| Crystal | Symmetry | Functional | Separation of the two highest valence bands in the VBM spin channel [eV] |
|---|---|---|---|
| Rb2Mn3Se4 | Ibam | r2SCAN+rVV10 | 0.02 |
| monoclinic GaO₅OsSr | C2/c, no. 15 | r2SCAN meta-GGA | 0.00 |